Simulation summary

We ran PBEsol on the (110) surface of LiFe2ZnAs2 (Pmma) (7.7 Å film) (remark: doubtful) and found that its E<sub>surf</sub> is 1.43 J m⁻².
We ran PET-OMat-S (machine-learned potential) on the (100) facet of AgCuAs2Te2 (Pmn21) (4.4 Å film) and found that its E<sub>surf</sub> is 0.23 J m⁻².
In experiments on TiO2 (rutile, P42/mnm), the mean surface energy is 2.2 J/m² (anhydrous surface). When the baddeleyite-type TiO<sub>2</sub> (001) surface (4.9 Å thick film) is calculated with PBEsol (remark: doubtful: the reference from which the result counts may be unsound), the E<sub>surf</sub> is 0.81 J m⁻².
When the InBP<sub>2</sub> (11-20) surface (R3m) (5.4 Å thick film) is calculated with r²SCAN, the E<sub>surf</sub> is 0.22 J m⁻².
When the intermetallic TaMo (100) surface (Cmmm) (9.7 Å thick film) is calculated with PBEsol (remark: doubtful: it includes the strain energy of another functional's geometry), the E<sub>surf</sub> is 3.53 J m⁻².
When the In<sub>2</sub>TeSe (110) surface (P4/mmm) (12.2 Å thick film) is calculated with PBE, the E<sub>surf</sub> is 0.13 J m⁻².
We ran PET-MAD-S 1.6 (machine-learned potential) on the Ga<sub>2</sub>NAs (11-20) surface (R3m) (5.5 Å thick film) and found that its E<sub>surf</sub> is 0.50 J m⁻².
When a (010)-oriented surface of magnesium zinc oxide MgZn<sub>2</sub>O<sub>3</sub> (Imm2) (4.8 Å thick film) is calculated with SevenNet-0 (machine-learned potential), the E<sub>surf</sub> is 0.92 J m⁻².
We ran PET-OMat-S (machine-learned potential) on a (11-20)-oriented surface of gallium aluminum arsenide GaAlAs<sub>2</sub> (P3m1) (4.0 Å thick film) and found that its E<sub>surf</sub> is 0.49 J m⁻².
When the intermetallic CoFe (010) surface (Cmmm) (4.0 Å thick film) is calculated with SevenNet-l3i5 (machine-learned potential), the E<sub>surf</sub> is 2.36 J m⁻².
When the Al<sub>2</sub>AsSb (11-20) surface (R3m) (10.6 Å thick film) is calculated with PET-OMAD-S (machine-learned potential), the E<sub>surf</sub> is 0.62 J m⁻².
We ran LDA on the (001) surface of CoNi2Si6 (Immm) (5.7 Å film) (remark: doubtful: it includes the strain energy of another functional's geometry) and found that its E<sub>surf</sub> is 1.94 J m⁻².